{"formula": "product complex of the gas-phase protolysis Ru(dmpd)2 + N2H4 → Ru(NH2NH)(dmpd) + Hdmpd", "case": "singlet; Hdmpd: 2,4-dimethyl-1,3-pentadiene, dmpd: 2,4-dimethylpentadienyl", "xc": "r2SCAN-D4//ωB97X-D3(BJ)", "remark": "not checked against measurements", "enthalpy at 298 K relative to the separated reactants [kJ/mol]": 36.7}